When an In atom (bonded to 6 O; 3.90 Å from the defect) at interstitial H (charge -1; as H on metal; nearest metals Zn at 1.7 Å, In at 2.0 Å, In at 3.0 Å, Zn at 3.1 Å and In at 3.5 Å) in amorphous In-Ga-Zn-O (In:Ga:Zn = 5:1:3) is calculated with HSE06 on r2SCAN geometries (remark: such values missed their lab check, which had only other elements; a learned potential made the glass; usually not the lowest form at this charge), the quadrupole coupling constant C_Q of ¹¹⁵In is -109 MHz. We ran HSE06-D3(BJ)//r2SCAN+rVV10 on the etch step (*Ge)GeI3 → *GeI + GeI2(g) (GeI2 leaving) on hydrogen-terminated germanium (111) with one Ge-H bond per top-layer atom (1.25 nm² supercell) (remark: its k-points omit Γ, so the gap may be too wide) and found that its calculated electronic band gap of the thin slab prior to the step, with surface states included is 1.57 eV, its energy of the highest occupied state of the initial slab, referenced to vacuum is -5.37 eV, its slab conduction band minimum (CBM) including surface states, relative to vacuum, before reaction is -3.80 eV, its calculated thin-slab E<sub>gap</sub> incl. surface states after reaction and desorption of any volatile product is 1.82 eV, its E<sub>HOMO</sub> of the reacted slab (E<sub>vac</sub> = 0, any gas product removed) is -5.12 eV and its position of the slab's lowest empty electronic level after the step and loss of any gaseous product (vacuum level set to zero) is -3.31 eV. When the reaction MoCl5 → MoCl4* + Cl* at a full inhibitor layer of butanoic acid (bound by nPrCOOH → C4H7O* + O* + ½ H2; 3.9 per nm²) on bare (110) face of molybdenum (1.54 nm² supercell, gas pressure 10 Pa) is calculated with transition-state theory on rev-vdW-DF2//r2SCAN+rVV10 (remark: not checked against measurements; from a constrained structure, not a true saddle; other bonds change too; the adsorbed precursor is ionized, so this holds only at about one per cell; the inhibitors move aside, over an unknown barrier; the product can fall back, so it assumes a further step that takes 1 s; the top may be a constrained point on the way into the layer; with estimated vibrations), the base-10 logarithm of the per-site net rate in s⁻¹ at 250 °C, assuming no competing reactions is -5.1, the base-10 logarithm of the per-site net rate in s⁻¹ at 400 °C, assuming no competing reactions is -7.2 and the base-10 logarithm of the per-site net rate in s⁻¹ at 550 °C, assuming no competing reactions is -8.4. When interstitial Si in Ti5Si3 (space group P63/mcm) is calculated with PBEsol + transition-state theory with r2SCAN vibrations (remark: the same calculation in r2SCAN missed its lab check on diffusion in compounds; a lower path may exist), the log₁₀(D<sub>d</sub> / cm² s⁻¹) of the defect itself at 300 °C, perpendicular to the c axis is -38.9. We ran r2SCAN+rVV10 on MeSH adsorbed on bare RuO2(110) (molecularly adsorbed at 0.85 per nm²) (remark: this method missed its lab check; the slab's magnetism is unchecked; the slab's magnetism is probably much exaggerated; at best metastable, as a reacted form is lower in r2SCAN+rVV10) and found that its E<sub>ads</sub> (negative for stable adsorption) is -1.80 eV. We ran transition-state theory with Eckart tunneling on ωB97M-V//ωB97X-D3(BJ) on the gas-phase ligand exchange Ru(CH3)Cp(CO)2 + Si2H6 → RuHCp(CO)2 + CH3SiH2SiH3 (remark: not checked against measurements; part of the path wasn't followed, so the barrier may be higher) and found that its log₁₀ of the second-order rate constant (cm³ molecule⁻¹ s⁻¹) in the infinite-pressure limit at 100 °C is -40.6, its log₁₀ of the second-order rate constant (cm³ molecule⁻¹ s⁻¹) in the infinite-pressure limit at 200 °C is -35.2, its log₁₀ of the second-order rate constant (cm³ molecule⁻¹ s⁻¹) in the infinite-pressure limit at 300 °C is -31.6 and its log₁₀ of the second-order rate constant (cm³ molecule⁻¹ s⁻¹) in the infinite-pressure limit at 400 °C is -29.1. We ran r2SCAN with HSE06 band edges on an Ir-for-Hf substitution in o-HfO<sub>2</sub> (space group Pca2<sub>1</sub>) (growth conditions chosen to minimise the dopant's formation energy, chemical potentials of -0.66 eV (Ir) and -9.15 eV (Hf) referenced to the elements) (remark: not checked against measurements) and found that its formation energy at the VBM for charge state +3 is -1.37 eV, its formation energy at the VBM for charge state +2 is -0.97 eV, its formation energy at the VBM for charge state +1 is 0.19 eV, its formation energy at the VBM for charge state 0 is 1.97 eV, its formation energy at the VBM for charge state -1 is 4.60 eV and its formation energy at the VBM for charge state -2 is 8.80 eV. When O-vacancy defect in a-In-Ga-Zn-O of metal composition In:Ga:Zn = 1:3:2 (atomic) (simulation cell of 168 atoms, sample ID 1) is calculated with r2SCAN + transition-state theory (remark: a learned potential made the glass; not checked against measurements; corrected for the glass's own relaxation), the activation energy E<sub>a</sub> for diffusion of the defect with charge +2 between 100 and 400 °C is 1.45 eV and the log10 of the frequency factor D<sub>0</sub> for diffusion in cm²/s, charge +2, 100–400 °C is -1.7. We ran r2SCAN meta-GGA on an ordered alloy with Ge on 1 of 32 Si sites in Si (space group Fd-3m) (neutral Si31Ge cell of symmetry I-43m, in shear on (111) along [11-2], other stresses relaxed) (remark: on a k-mesh that may miss the band edges) and found that its calculated HOMO–LUMO gap under 0% shear strain (zero if the impurity introduces free carriers) is 0.78 eV, its calculated HOMO–LUMO gap under 1.4% shear strain (zero if the impurity introduces free carriers) is 0.64 eV, its calculated HOMO–LUMO gap under 3.5% shear strain (zero if the impurity introduces free carriers) is 0.44 eV, its calculated HOMO–LUMO gap under 7% shear strain (zero if the impurity introduces free carriers) is 0.10 eV, its calculated HOMO–LUMO gap under 10.5% shear strain (zero if the impurity introduces free carriers) is 0.00 eV and its calculated HOMO–LUMO gap under 14% shear strain (zero if the impurity introduces free carriers) is 0.00 eV. We ran r2SCAN+rVV10 on an SnS-type monolayer of SnTe (at -2% strain along the armchair axis with the other axis held, relaxed from a polar start) (remark: not checked against measurements) and found that its closest Sn–Te contact around 5-coordinate Sn is 2.90 angstrom and its maximum Sn–Te bond length for Sn with coordination number 5 is 3.29 angstrom. We ran PBEsol (partly with r2SCAN force constants) + T-matrix and Boltzmann transport on substitutional vanadium in diamond (C) (1 × 10^20 defects per cm^3, each with charge -1 and 2 unpaired electrons, no phonon scattering by free carriers) (remark: the same calculation in r2SCAN missed its lab check on dopants that give free carriers; leaves out scattering by the defect's spin or reorientation; from a small supercell, whose images affect the defect strongly) and found that its mode-averaged phonon scattering rate at 4 THz due solely to defect-induced mass disorder is 0.58 ns⁻¹, its mode-averaged phonon scattering rate at 6 THz due solely to defect-induced mass disorder is 4.2 ns⁻¹, its mode-averaged phonon scattering rate at 8 THz due solely to defect-induced mass disorder is 25 ns⁻¹, its mode-averaged phonon scattering rate at 12 THz due solely to defect-induced mass disorder is 330 ns⁻¹, its mode-averaged phonon scattering rate at 16 THz due solely to defect-induced mass disorder is 89 ns⁻¹ and its mode-averaged phonon scattering rate at 24 THz due solely to defect-induced mass disorder is 75 ns⁻¹. We ran PBEsol on HSE06 geometries on Ni in an interstitial position in 4H-SiC (4H polytype, charge +1, spin 1/2, about Cs symmetry, nucleus: Si with 4 C at 1.85 to 1.89 Å, 3.74 Å from the atom with the most spin) (remark: the isotropic part lacks core polarization) and found that its ²⁹Si a<sub>iso</sub> is 6.49 MHz and its anisotropic HF interaction constant b for ²⁹Si (defined by A∥ = a + 2b) is -0.02 MHz.